First-principles data

ordered CaMg1.5Zn0.5 (space group P6_3/mmc, No. 194), neutral interstitial N atom, 36-atom simulation cell; HSE; DOS near EF (about ±0.4 eV): 0.467 states/eV per atom
Fe3 Ni1 (space group I4/mmm, No. 139), Au substituting for Ni, 1 out of 9; r²SCAN (remark: doubtful: two programs disagree under PBEsol); DOS near EF (about ±0.4 eV): 0.630 states/eV per atom; spin polarization near the Fermi level: -58.85 %
half-Heusler HfRuSb, neutral Sb-on-Ru antisite defect, 24-atom simulation cell; DFT-LDA; DOS near EF (about ±0.4 eV): 0.464 states/eV per atom
IrPt11Ag4 (space group Ama2), far pair; r²SCAN; DOS near EF (about ±0.4 eV): 0.803 states/eV per atom; pair interaction energy E_int (negative values indicate attraction): -0.002 eV